Computed values

Compound & Space group & Case & Method & Remark & Result \\
\hline
LaPtGe₃(100) slab & I4mm & t_film = 9.0 Å & DFT-PBEsol & doubtful & density of states N(E) averaged over approximately EF ± 0.2 eV 0.298 states/eV per atom \\
NbPtGe(010) slab & P2₁/m & t_film = 3.9 Å & DFT-r2SCAN & - & density of states N(E) averaged over approximately EF ± 0.2 eV 0.717 states/eV per atom \\
VCo₂NiSi₅(100) slab & Imm2 & t_film = 5.6 Å & DFT-PBEsol & - & density of states N(E) averaged over approximately EF ± 0.2 eV 0.562 states/eV per atom \\
Ta₅Ga₃(101) slab & I4/mcm & t_film = 11.3 Å & DFT-r2SCAN & - & density of states N(E) averaged over approximately EF ± 0.2 eV 0.752 states/eV per atom \\
Ti₃Ni₃GeSi₂ & - & film, in (101̄0) orientation,, thickness: approx. 10 Å, indexing: ordered cell, substitution: Pb for outermost Si & DFT-HSE06 & - & density of states N(E) averaged over approximately EF ± 0.2 eV 0.458 states/eV per atom \\
La5SiTe4 & I4/m & - & DFT-PBEsol & - & density of states N(E) averaged over approximately EF ± 0.2 eV 0.562 states/eV per atom \\
Sr₂Pd₄P₃(100) slab & I4̄m2 & t_film = 6.3 Å & DFT-r2SCAN & - & density of states N(E) averaged over approximately EF ± 0.2 eV 0.441 states/eV per atom \\
ordered Hf₀.₂₅Zr₀.₇₅Sb₀.₅P₀.₅(112̄0) slab & P3m1 & t_film = 3.8 Å & AM05 & - & density of states N(E) averaged over approximately EF ± 0.2 eV 0.516 states/eV per atom \\
Sc₃CAs(100) slab & Cmcm & t_film = 7.1 Å & vdW-DF2 & - & density of states N(E) averaged over approximately EF ± 0.2 eV 0.948 states/eV per atom \\
MgHfAs2 & R-3m & (11-20) surface, 11.4 Å film & MS1 & - & density of states N(E) averaged over approximately EF ± 0.2 eV 0.092 states/eV per atom \\
TiWGe₄ & F222 & - & DFT-r2SCAN & - & density of states N(E) averaged over approximately EF ± 0.2 eV 0.361 states/eV per atom \\
ordered Ba₀.₅Sr₀.₅PdP(112̄0) slab & P3̄m1 & t_film = 8.3 Å & DFT-PBEsol & - & density of states N(E) averaged over approximately EF ± 0.2 eV 0.746 states/eV per atom \\
NbTi₂SiC₄ & P3m1 & - & DFT-r2SCAN & - & density of states N(E) averaged over approximately EF ± 0.2 eV 0.442 states/eV per atom \\
Ni₂Cu(001) slab & C2/c & t_film = 10.1 Å & DFT-HSE06 & doubtful: the cells may be in different spin or electronic states, so their differences needn't come from the stated change & density of states N(E) averaged over approximately EF ± 0.2 eV 0.230 states/eV per atom; degree of spin polarisation around EF 8.24 %; largest atomic spin magnetic moment 0.976 μB \\
Bi₂Pd(110) slab & Fm3̄m & t_film = 9.5 Å & r2SCAN+SOC & doubtful & density of states N(E) averaged over approximately EF ± 0.2 eV 0.545 states/eV per atom \\
Sc₃CuAl₂ & P4/mmm & - & vdW-DF3-opt2 & - & density of states N(E) averaged over approximately EF ± 0.2 eV 0.695 states/eV per atom \\
Pd₃ZnIn₂(101) slab & P4/mmm & t_film = 12.0 Å & DFT (LDA) & - & density of states N(E) averaged over approximately EF ± 0.2 eV 0.383 states/eV per atom \\
Hf₂Mn₃Fe(101̄0) slab & P6₃/mmc & t_film = 4.2 Å & vdW-DF2 & - & density of states N(E) averaged over approximately EF ± 0.2 eV 0.885 states/eV per atom; degree of spin polarisation around EF -9.51 %; largest atomic spin magnetic moment 3.805 μB \\
Au₄InSn₂(010) slab & Pbam & t_film = 10.4 Å & DFT-PBEsol & - & density of states N(E) averaged over approximately EF ± 0.2 eV 0.362 states/eV per atom \\
YAu₂Ga₂(100) slab & P4/nmm & t_film = 6.4 Å & DFT-PBEsol & - & density of states N(E) averaged over approximately EF ± 0.2 eV 0.754 states/eV per atom \\
Cr₂C(112̄0) slab & R3̄m & t_film = 6.9 Å & DFT-r2SCAN & - & density of states N(E) averaged over approximately EF ± 0.2 eV 0.815 states/eV per atom; degree of spin polarisation around EF 22.41 %; largest atomic spin magnetic moment 2.331 μB \\
La₃Cu(100) slab & Imm2 & t_film = 5.4 Å & r2SCAN+SOC & doubtful & density of states N(E) averaged over approximately EF ± 0.2 eV 1.457 states/eV per atom \\
AgCu₂Sn₄ & - & film, in (101̄1) orientation,, thickness: approx. 7 Å, indexing: ordered cell, substitution: Al for outermost Sn & DFT-r2SCAN & - & density of states N(E) averaged over approximately EF ± 0.2 eV 0.320 states/eV per atom \\
SrMg₃Cu & P2₁/m & - & TASK & - & density of states N(E) averaged over approximately EF ± 0.2 eV 0.424 states/eV per atom \\